DFT results

Q: What does r2SCAN give for BaAl2Se4 in I422, #97?
A: The ρ is 4.13 g/cc, the E_hull (compound itself excluded from the hull) is 9 meV per atom and the atomisation energy per atom is 4.28 eV/atom.
As measured, BaAl2Se4 (P4/nnc) has a density of 4.18 g/cm³ (directly measured density).

Task: estimate the r2SCAN result for Fe4PtP in P-3m1.
Answer: ρ 10.06 g/cc, E_hull (compound itself excluded from the hull) 176 meV per atom, atomisation energy per atom 4.74 eV/atom and density of states at the Fermi energy 0.41 per eV per atom

Task: estimate the PBE result for titania in Pmmn, #59.
Answer: ρ 3.42 g/cc, E_hull (compound itself excluded from the hull) 55 meV per atom and atomisation energy per atom 6.84 eV/atom
Experimentally, TiO2 (rutile, P42/mnm) has a density of 4.17 g/cm³ and a cohesive energy of 6.5805 eV per atom (0 K).

Q: What does PBE give for V2OsB2 in P4/mbm?
A: The ρ is 10.27 g/cc, the E_hull (compound itself excluded from the hull) is 63 meV per atom, the atomisation energy per atom is 6.96 eV/atom and the density of states at the Fermi energy is 0.71 per eV per atom.